Calculated properties

H_i in the interfacial region of HfO2 on Si(001), lower Si(001)/a-HfO2 interface 2, 0.6 Å into the HfO2, coordinated to 1 O at q = +1, to 1 Si at q = -1
functional: hybrid DFT (HSE06)
remark: one site in one model
net spin moment (charge state 0): 1 μB
length of the H atom's shortest bond, to Si (charge state 0): 1.498 Å
intrinsic atomic orbital (IAO) charge of the H atom (charge state 0): -0.07 e
largest Hirshfeld spin of one atom, on Si (charge state 0): 0.30 μB

oxygen-vacancy–nitrogen complex near the interface of an amorphous ZrO2 film on amorphous Al2O3, distance from interface 1 into the amorphous Al2O3: 0.1 Å
functional: hybrid DFT (HSE06)
remark: one site in one model
net spin moment (charge state +1): 0.00 μB
length of the N atom's shortest bond, to O (charge state +1): 1.502 Å
intrinsic atomic orbital (IAO) charge of the N atom (charge state +1): -0.61 e